Relaxed structures from a DFT study of Al(CH3CH(CH2)CH3)F adsorbed on Al-terminated NiAl(100)

They can include metastable forms and reference structures, such as a clean host or a free molecule. Learned potentials proposed many of the starting structures, and made any amorphous part.

A slab (Al49C4FH9Ni36), relaxed in rev-vdW-DF2 with the first 48 atoms held:
99
Lattice="10.3862 0 0 -3.9947 9.5872 0 0 0 27.5" pbc="T T F"
Al 1.997 0.4 6
Al 5.992 1.198 6
Al -0.399 1.997 6
Al 3.595 2.796 6
Al 7.59 3.595 6
Al 1.198 4.394 6
Al 5.193 5.193 6
Al -1.198 5.992 6
Al 2.796 6.791 6
Al 6.791 7.59 6
Al 0.399 8.389 6
Al 4.394 9.188 6
Ni 0 0 7.44
Ni 3.995 0.799 7.44
Ni 7.989 1.598 7.44
Ni 1.598 2.397 7.44
Ni 5.593 3.196 7.44
Ni -0.799 3.995 7.44
Ni 3.196 4.794 7.44
Ni 7.19 5.593 7.44
Ni 0.799 6.392 7.44
Ni 4.794 7.19 7.44
Ni -1.598 7.989 7.44
Ni 2.397 8.788 7.44
Al 1.997 0.4 8.881
Al 5.992 1.198 8.881
Al -0.399 1.997 8.881
Al 3.595 2.796 8.881
Al 7.59 3.595 8.881
Al 1.198 4.394 8.881
Al 5.193 5.193 8.881
Al -1.198 5.992 8.881
Al 2.796 6.791 8.881
Al 6.791 7.59 8.881
Al 0.399 8.389 8.881
Al 4.394 9.188 8.881
Ni 0 0 10.321
Ni 3.995 0.799 10.321
Ni 7.989 1.598 10.321
Ni 1.598 2.397 10.321
Ni 5.593 3.196 10.321
Ni -0.799 3.995 10.321
Ni 3.196 4.794 10.321
Ni 7.19 5.593 10.321
Ni 0.799 6.392 10.321
Ni 4.794 7.19 10.321
Ni -1.598 7.989 10.321
Ni 2.397 8.788 10.321
Al 1.958 0.401 11.753
Al 5.991 1.191 11.763
Al -0.411 2.002 11.797
Al 3.579 2.809 11.776
Al 7.597 3.581 11.764
Al 1.2 4.399 11.792
Al 5.193 5.184 11.752
Al -1.179 6.01 11.77
Al 2.805 6.774 11.774
Al 6.806 7.608 11.765
Al 0.403 8.371 11.779
Al 4.408 9.193 11.782
Ni 3.929 0.785 13.114
Ni 5.588 3.174 13.176
Ni -0.833 4.047 13.246
Ni 7.213 5.598 13.179
Ni 4.84 7.154 13.192
Ni 2.397 8.789 13.196
Ni 10.373 0.012 13.331
Ni 7.935 1.577 13.32
Ni 1.618 2.386 13.295
Ni 3.219 4.778 13.296
Ni 0.837 6.411 13.313
Ni -1.569 8.031 13.281
Al 1.973 0.403 14.63
Al 5.901 1.18 14.638
Al -0.437 2.05 14.612
Al 7.547 3.614 14.609
Al 1.196 4.379 14.626
Al 5.242 5.175 14.608
Al -1.202 6.034 14.618
Al 2.861 6.805 14.62
Al 6.797 7.552 14.596
Al 4.375 9.139 14.633
Al 3.673 2.797 14.71
Al 0.473 8.416 14.717
F 2.281 0.459 16.428
Al 4.134 0.822 16.652
H 6.437 2.473 17.673
H 2.813 9.487 17.669
C 4.32 0.855 18.626
C 6.316 2.414 18.77
C 2.679 9.505 18.766
H 3.648 1.651 18.995
H -0.098 9.49 18.996
H 5.656 3.242 19.073
H 2.277 8.525 19.064
H 7.671 0.031 19.219
C 5.739 1.057 19.182
H 7.307 2.583 19.22
H 5.68 1.047 20.288

A slab (Al49C4FH9Ni36), relaxed in rev-vdW-DF2 with the first 48 atoms held:
99
Lattice="10.3862 0 0 -3.9947 9.5872 0 0 0 27.5" pbc="T T F"
Al 1.997 0.4 6
Al 5.992 1.198 6
Al -0.399 1.997 6
Al 3.595 2.796 6
Al 7.59 3.595 6
Al 1.198 4.394 6
Al 5.193 5.193 6
Al -1.198 5.992 6
Al 2.796 6.791 6
Al 6.791 7.59 6
Al 0.399 8.389 6
Al 4.394 9.188 6
Ni 0 0 7.44
Ni 3.995 0.799 7.44
Ni 7.989 1.598 7.44
Ni 1.598 2.397 7.44
Ni 5.593 3.196 7.44
Ni -0.799 3.995 7.44
Ni 3.196 4.794 7.44
Ni 7.19 5.593 7.44
Ni 0.799 6.392 7.44
Ni 4.794 7.19 7.44
Ni -1.598 7.989 7.44
Ni 2.397 8.788 7.44
Al 1.997 0.4 8.881
Al 5.992 1.198 8.881
Al -0.399 1.997 8.881
Al 3.595 2.796 8.881
Al 7.59 3.595 8.881
Al 1.198 4.394 8.881
Al 5.193 5.193 8.881
Al -1.198 5.992 8.881
Al 2.796 6.791 8.881
Al 6.791 7.59 8.881
Al 0.399 8.389 8.881
Al 4.394 9.188 8.881
Ni 0 0 10.321
Ni 3.995 0.799 10.321
Ni 7.989 1.598 10.321
Ni 1.598 2.397 10.321
Ni 5.593 3.196 10.321
Ni -0.799 3.995 10.321
Ni 3.196 4.794 10.321
Ni 7.19 5.593 10.321
Ni 0.799 6.392 10.321
Ni 4.794 7.19 10.321
Ni -1.598 7.989 10.321
Ni 2.397 8.788 10.321
Al 2.004 0.386 11.764
Al 5.993 1.203 11.792
Al -0.399 1.989 11.752
Al 3.615 2.814 11.77
Al 7.598 3.579 11.774
Al 1.213 4.412 11.765
Al 5.197 5.175 11.779
Al -1.185 5.997 11.782
Al 2.757 6.792 11.753
Al 6.79 7.583 11.763
Al 0.388 8.394 11.797
Al 4.377 9.2 11.776
Ni 4.728 7.176 13.114
Ni 3.96 0.85 13.246
Ni 1.62 2.402 13.179
Ni -0.753 3.958 13.191
Ni 7.19 5.594 13.196
Ni 6.386 9.566 13.176
Ni 8.012 1.582 13.296
Ni 5.631 3.215 13.312
Ni 3.225 4.835 13.281
Ni 0.787 6.403 13.33
Ni -1.652 7.969 13.321
Ni 2.416 8.777 13.295
Al 1.954 0.419 14.61
Al 5.989 1.183 14.626
Al -0.351 1.979 14.608
Al 3.592 2.838 14.618
Al 7.655 3.61 14.62
Al 1.205 4.356 14.595
Al -1.217 5.943 14.633
Al 2.772 6.794 14.631
Al 6.7 7.573 14.637
Al 0.362 8.441 14.612
Al 5.267 5.219 14.718
Al 4.471 9.187 14.709
F 3.08 6.849 16.429
Al 4.935 7.206 16.65
H 7.655 6.431 17.654
H -3.244 8.98 17.664
C 5.124 7.245 18.624
C 7.526 6.44 18.752
C -3.355 8.912 18.762
H 4.755 6.271 18.995
H 4.41 8.004 18.995
H 10.323 0.115 19.07
H 7.181 5.438 19.05
H -1.868 6.607 19.199
C 6.532 7.525 19.175
H -2.372 9.134 19.208
H 6.478 7.509 20.281

A slab (Al49C4FH9Ni36), relaxed in rev-vdW-DF2 with the first 48 atoms held:
99
Lattice="10.3862 0 0 -3.9947 9.5872 0 0 0 27.5" pbc="T T F"
Al 1.997 0.4 6
Al 5.992 1.198 6
Al -0.399 1.997 6
Al 3.595 2.796 6
Al 7.59 3.595 6
Al 1.198 4.394 6
Al 5.193 5.193 6
Al -1.198 5.992 6
Al 2.796 6.791 6
Al 6.791 7.59 6
Al 0.399 8.389 6
Al 4.394 9.188 6
Ni 0 0 7.44
Ni 3.995 0.799 7.44
Ni 7.989 1.598 7.44
Ni 1.598 2.397 7.44
Ni 5.593 3.196 7.44
Ni -0.799 3.995 7.44
Ni 3.196 4.794 7.44
Ni 7.19 5.593 7.44
Ni 0.799 6.392 7.44
Ni 4.794 7.19 7.44
Ni -1.598 7.989 7.44
Ni 2.397 8.788 7.44
Al 1.997 0.4 8.881
Al 5.992 1.198 8.881
Al -0.399 1.997 8.881
Al 3.595 2.796 8.881
Al 7.59 3.595 8.881
Al 1.198 4.394 8.881
Al 5.193 5.193 8.881
Al -1.198 5.992 8.881
Al 2.796 6.791 8.881
Al 6.791 7.59 8.881
Al 0.399 8.389 8.881
Al 4.394 9.188 8.881
Ni 0 0 10.321
Ni 3.995 0.799 10.321
Ni 7.989 1.598 10.321
Ni 1.598 2.397 10.321
Ni 5.593 3.196 10.321
Ni -0.799 3.995 10.321
Ni 3.196 4.794 10.321
Ni 7.19 5.593 10.321
Ni 0.799 6.392 10.321
Ni 4.794 7.19 10.321
Ni -1.598 7.989 10.321
Ni 2.397 8.788 10.321
Al 2.015 0.398 11.774
Al 5.973 1.209 11.777
Al -0.382 2.001 11.778
Al 3.589 2.794 11.791
Al 7.574 3.631 11.753
Al 1.189 4.369 11.771
Al 5.184 5.203 11.797
Al -1.207 5.97 11.765
Al 2.812 6.791 11.765
Al 6.792 7.574 11.78
Al 0.408 8.392 11.752
Al 4.399 9.192 11.763
Ni 7.975 1.663 13.114
Ni 3.135 4.808 13.248
Ni 0.805 6.369 13.182
Ni -1.547 7.959 13.187
Ni 2.415 8.804 13.179
Ni 6.39 9.584 13.193
Ni 4.013 0.784 13.294
Ni 1.591 2.351 13.315
Ni 5.607 3.185 13.291
Ni -0.827 3.949 13.285
Ni 7.177 5.599 13.329
Ni 4.796 7.25 13.32
Al 2.006 0.331 14.622
Al 3.606 2.806 14.625
Al 7.575 3.615 14.63
Al 1.158 4.379 14.619
Al 5.132 5.209 14.612
Al -1.16 6.001 14.595
Al 2.765 6.827 14.61
Al 6.832 7.625 14.633
Al 0.432 8.352 14.605
Al 4.376 9.279 14.639
Al 6.012 1.131 14.709
Al -0.403 1.912 14.715
F 7.654 3.31 16.429
Al 7.965 1.447 16.652
H 2.825 8.448 17.647
H 5.419 8.596 17.674
C 7.975 1.252 18.625
C 2.845 8.574 18.745
C 5.362 8.717 18.772
H 7.058 1.753 18.988
H 8.821 1.853 19.006
H 1.9 9.056 19.037
H 6.24 9.303 19.084
H 2.869 7.568 19.193
H 5.443 7.714 19.218
C 4.056 9.406 19.176
H 4.041 9.461 20.282

A slab (Al49C4FH9Ni36), relaxed in rev-vdW-DF2 with the first 48 atoms held:
99
Lattice="10.3862 0 0 -3.9947 9.5872 0 0 0 27.5" pbc="T T F"
Al 1.997 0.4 6
Al 5.992 1.198 6
Al -0.399 1.997 6
Al 3.595 2.796 6
Al 7.59 3.595 6
Al 1.198 4.394 6
Al 5.193 5.193 6
Al -1.198 5.992 6
Al 2.796 6.791 6
Al 6.791 7.59 6
Al 0.399 8.389 6
Al 4.394 9.188 6
Ni 0 0 7.44
Ni 3.995 0.799 7.44
Ni 7.989 1.598 7.44
Ni 1.598 2.397 7.44
Ni 5.593 3.196 7.44
Ni -0.799 3.995 7.44
Ni 3.196 4.794 7.44
Ni 7.19 5.593 7.44
Ni 0.799 6.392 7.44
Ni 4.794 7.19 7.44
Ni -1.598 7.989 7.44
Ni 2.397 8.788 7.44
Al 1.997 0.4 8.881
Al 5.992 1.198 8.881
Al -0.399 1.997 8.881
Al 3.595 2.796 8.881
Al 7.59 3.595 8.881
Al 1.198 4.394 8.881
Al 5.193 5.193 8.881
Al -1.198 5.992 8.881
Al 2.796 6.791 8.881
Al 6.791 7.59 8.881
Al 0.399 8.389 8.881
Al 4.394 9.188 8.881
Ni 0 0 10.321
Ni 3.995 0.799 10.321
Ni 7.989 1.598 10.321
Ni 1.598 2.397 10.321
Ni 5.593 3.196 10.321
Ni -0.799 3.995 10.321
Ni 3.196 4.794 10.321
Ni 7.19 5.593 10.321
Ni 0.799 6.392 10.321
Ni 4.794 7.19 10.321
Ni -1.598 7.989 10.321
Ni 2.397 8.788 10.321
Al 1.997 0.414 11.782
Al 5.977 1.2 11.763
Al -0.388 2.017 11.765
Al 3.604 2.788 11.797
Al 7.599 3.62 11.769
Al 1.215 4.358 11.753
Al 5.196 5.197 11.792
Al -1.217 5.988 11.779
Al 2.814 6.781 11.776
Al 6.772 7.591 11.774
Al 0.393 8.385 11.763
Al 4.387 9.185 11.752
Ni 0.81 6.324 13.114
Ni 10.335 0.028 13.194
Ni 7.987 1.621 13.177
Ni 5.653 3.185 13.245
Ni -1.597 7.989 13.197
Ni 2.379 8.778 13.175
Ni 3.999 0.742 13.32
Ni 1.614 2.389 13.332
Ni -0.772 4.035 13.279
Ni 3.176 4.809 13.298
Ni 7.191 5.634 13.311
Ni 4.768 7.207 13.296
Al 1.962 0.362 14.633
Al 6.028 1.168 14.609
Al -0.437 1.988 14.597
Al 3.658 2.782 14.612
Al 7.63 3.607 14.617
Al 1.208 4.373 14.631
Al 5.179 5.186 14.627
Al 6.778 7.654 14.619
Al 0.418 8.299 14.637
Al 4.358 9.226 14.609
Al -1.206 6.067 14.717
Al 2.762 6.865 14.708
F 1.148 4.683 16.43
Al 0.736 6.526 16.651
H -1.257 8.534 17.654
H 1.22 9.322 17.665
C 0.685 6.715 18.624
C -1.187 8.424 18.751
C 1.215 9.193 18.763
H 0.013 5.919 18.995
H 1.694 6.46 18.998
H -1.894 7.633 19.047
H 2.246 8.962 19.072
H 4.926 0.572 19.208
C 0.245 8.082 19.175
H -1.523 9.37 19.201
H 0.256 8.027 20.281

A slab (Al49C4FH9Ni36), relaxed in rev-vdW-DF2 with the first 48 atoms held:
99
Lattice="10.3862 0 0 -3.9947 9.5872 0 0 0 27.5" pbc="T T F"
Al 1.997 0.4 6
Al 5.992 1.198 6
Al -0.399 1.997 6
Al 3.595 2.796 6
Al 7.59 3.595 6
Al 1.198 4.394 6
Al 5.193 5.193 6
Al -1.198 5.992 6
Al 2.796 6.791 6
Al 6.791 7.59 6
Al 0.399 8.389 6
Al 4.394 9.188 6
Ni 0 0 7.44
Ni 3.995 0.799 7.44
Ni 7.989 1.598 7.44
Ni 1.598 2.397 7.44
Ni 5.593 3.196 7.44
Ni -0.799 3.995 7.44
Ni 3.196 4.794 7.44
Ni 7.19 5.593 7.44
Ni 0.799 6.392 7.44
Ni 4.794 7.19 7.44
Ni -1.598 7.989 7.44
Ni 2.397 8.788 7.44
Al 1.997 0.4 8.881
Al 5.992 1.198 8.881
Al -0.399 1.997 8.881
Al 3.595 2.796 8.881
Al 7.59 3.595 8.881
Al 1.198 4.394 8.881
Al 5.193 5.193 8.881
Al -1.198 5.992 8.881
Al 2.796 6.791 8.881
Al 6.791 7.59 8.881
Al 0.399 8.389 8.881
Al 4.394 9.188 8.881
Ni 0 0 10.321
Ni 3.995 0.799 10.321
Ni 7.989 1.598 10.321
Ni 1.598 2.397 10.321
Ni 5.593 3.196 10.321
Ni -0.799 3.995 10.321
Ni 3.196 4.794 10.321
Ni 7.19 5.593 10.321
Ni 0.799 6.392 10.321
Ni 4.794 7.19 10.321
Ni -1.598 7.989 10.321
Ni 2.397 8.788 10.321
Al 2.015 0.403 11.778
Al 5.988 1.196 11.792
Al -0.416 2.033 11.753
Al 3.586 2.772 11.77
Al 7.581 3.604 11.797
Al 1.188 4.373 11.765
Al 5.208 5.192 11.764
Al -1.198 5.977 11.781
Al 2.805 6.794 11.753
Al 6.797 7.594 11.763
Al 0.419 8.387 11.774
Al 4.376 9.198 11.776
Ni -0.013 0.066 13.114
Ni 5.531 3.208 13.247
Ni 3.2 4.771 13.18
Ni 0.851 6.363 13.191
Ni 4.813 7.205 13.177
Ni -1.597 7.987 13.194
Ni 3.992 0.755 13.312
Ni 8.007 1.584 13.295
Ni 1.57 2.354 13.281
Ni -0.814 4.001 13.33
Ni 7.19 5.65 13.32
Ni 2.42 8.773 13.296
Al 6.004 1.207 14.626
Al -0.412 2.018 14.631
Al 3.554 2.782 14.618
Al 7.527 3.61 14.612
Al 1.236 4.403 14.596
Al 5.16 5.226 14.609
Al -1.16 6.028 14.632
Al 2.832 6.753 14.608
Al 6.775 7.681 14.637
Al 0.411 8.323 14.62
Al 2 0.32 14.714
Al 4.422 9.116 14.712
F -0.341 1.711 16.429
Al 6.417 9.446 16.651
H -2.081 7.327 17.65
H 5.787 6.685 17.661
C 6.475 9.256 18.623
C -2.145 7.438 18.748
C 5.798 6.815 18.759
H 0.806 0.422 18.99
H -1.391 8.183 19.047
H 5.486 9.573 19.003
H 4.782 7.107 19.066
H 6.022 5.833 19.204
H -1.867 6.471 19.194
C 6.833 7.865 19.172
H 6.825 7.919 20.278
